Simulation summary

[HSE06] CrAlCa₂O₅ [Ima2, orthorhombic]: largest sphere-integrated Cr moment magnitude = 2.38 μB
[r2SCAN+rVV10] C19H16N2O4 [P1]: elastic stiffness constant C11 = 17.1 GPa, elastic stiffness constant C12 = 8.6 GPa, elastic stiffness constant C13 = 11.9 GPa, elastic stiffness constant C22 = 22.1 GPa, elastic stiffness constant C23 = 3.6 GPa, elastic stiffness constant C33 = 127 GPa
[r2SCAN] InZnAuPd [F4̄3m, cubic]: Pd 4d orbital occupancy per atom = 9.5, barycentre of the filled part of the Pd 4d band referenced to the Fermi energy = -3.13 eV, Au 5d orbital occupancy per atom = 9.7, barycentre of the filled part of the Au 5d band referenced to the Fermi energy = -5.36 eV, Zn 3d orbital occupancy per atom = 10, barycentre of the filled part of the Zn 3d band referenced to the Fermi energy = -7.80 eV
[r2SCAN] BiTi₄Hf [C2/m, monoclinic]: Hf 5d orbital occupancy per atom = 3.2, barycentre of the filled part of the Hf 5d band referenced to the Fermi energy = -1.53 eV, Ti 3d orbital occupancy per atom = 2.9, barycentre of the filled part of the Ti 3d band referenced to the Fermi energy = -1.25 eV, Bi 6s orbital occupancy per atom = 1.6, barycentre of the filled part of the Bi 6s band referenced to the Fermi energy = -11.98 eV
[r2SCAN] Ga₆Ni₆La [Immm, orthorhombic]: CIE L* = 77, CIE 1976 a* coordinate = 3, b* coordinate in CIELAB colour space = 4, C*_ab = 5
[r2SCAN+U] GaMn₂MgO₆ [P1, triclinic]: ΔH_f = -2.20 eV atom⁻¹
[r2SCAN+rVV10] ScOBr [Pmmn]: average Sc Bader charge = 2.04 e, average O Bader charge = -1.37 e, average Br Bader charge = -0.67 e
[HSE06] Ta₈Cr₃O₂₄ [Imm2, orthorhombic]: theoretical spin-resolved band gap (one channel) = 4.02 eV